Compound; Symmetry; System; Method; Remark; Result
chlorinated monoclinic HfO2(-111), with 9.2 Cl per nm²; -; ligand transfer Cl* + HBr → Br* + HCl, which hands Br to a top Hf atom (originally bonded to 4 O and 3 Cl), 1.31 nm² cell; HSE06-D3(BJ)//r2SCAN+rVV10; "r2SCAN+rVV10 missed its lab check on barriers; a far lower form of the product probably exists; a lower path may exist; includes the strain of a crowded layer"; transition-state energy relative to the adsorbed products 1.52 eV
GaSb; F-43m; recoiling Ga atom, bonded to 4 Sb, 144-atom cell at 0 K, kicked about 3° off [111], 3° from pointing at a bonded neighbour, on a line that passes 0.1 Å from the Sb atom 2.6 Å ahead, one trajectory after a recoil of 14.3 eV; PBEsol on r2SCAN geometries; "not checked against measurements; the pseudopotentials are a few % off in the closest collision"; trajectory maximum of E_pot − E_pot(perfect crystal) 10.50 eV
pre-reaction complex of the gas-phase ligand exchange HfCl4 + In(CH3)3 → Hf(CH3)Cl3 + In(CH3)2Cl; -; singlet; ωB97X-D3(BJ); -; "ΔS(298 K, 1 bar) relative to separated reactants -190.7 J/(mol K); d(Hf–In) of the additional bond between the reactants 2.92 Å; Mayer bond order of the extra hafnium–indium bond connecting the two reactant fragments 0.15; d(Hf–C) of the additional bond between the reactants 2.72 Å; Mayer bond order of the extra hafnium–carbon bond connecting the two reactant fragments 0.31; total Hirshfeld charge of the reactant 1 fragment -0.21 e"
interstitial O near the interface of Al2O3 on cation-terminated In0.5Ga0.5As(001); -; 6.0 Å into the In0.5Ga0.5As from interface 2, the lower cation-terminated (001) face of In0.5Ga0.5As against Al2O3, bonded to 1 As + 1 Ga + 1 In at charge +2, bonded to 2 Ga + 2 In at charge -2; DFT-HSE06; "one site in one model; its depth differs with its charge; this method missed its lab check; includes rebonding"; 1D configuration coordinate offset ΔQ, charge states +2/0 26.3 amu^½ Å
bulk solid Al2O3; R-3c; etch reaction 1/2 Al2O3(s) + 3 HCl(g) + 2 N2H4(g) → AlCl3(N2H4)2(g) + 1.5 H2O(g); r2SCAN+rVV10; -; energy of the overall reaction per atom removed -1.45 eV
zinc-blende InP; F-43m; Si on In's site next to a vacancy of P, in its lowest form at each charge; DD-r2SCAN; -; "relaxation volume in charge state 0 -26.5 Å3; lower bound over defect orientations of the formation energy change per unit tensile biaxial strain in the (001) plane, defect charge 0 72 meV/%; maximum dE_f/dε over defect orientations for biaxial tensile strain in the (001) plane, charge state 0 177 meV/%; strain derivative of the defect formation energy for uniaxial stress along [110] (tensile strain positive), charge state 0, minimum over defect orientations -5 meV/%; dE_f/dε for uniaxial stress ∥ [110] (ε > 0 in tension, q = 0, max. over orientations) 159 meV/%"
bare Si(100) in the p(2×2) buckled-dimer reconstruction; -; "C atom (bonded to H and 2 C; one of 3 alike) of intact adsorbed phenol, coverage 0.85 per nm²"; PBEsol ΔSCF on r2SCAN+rVV10 geometries; -; EB(C 1s) (adsorbate-free surface E_vac = 0, calibrated to one experimental line) 289.19 eV
α-cristobalite SiO2(101) with a single-silanol density of 4.9 nm⁻²; -; band of the O-H stretch of hydrogen-bonded OH bonded to Si (one mode per cell) at the reacting site before the step Y-O-H* + HfCl4 → Y-O-HfCl3* + HCl (earlier: YCp3 binds at O-H and loses Cp as CpH, then H2O replaces the grafted group's Cp with OH, releasing CpH (twice)), 1.6 nm² cell; r2SCAN+rVV10; "one OH had gained or lost an atom beforehand, which the equation doesn't show; noisy force constants"; Cartesian spring constant between the bonded atoms along the internuclear axis 46.4 eV/Å²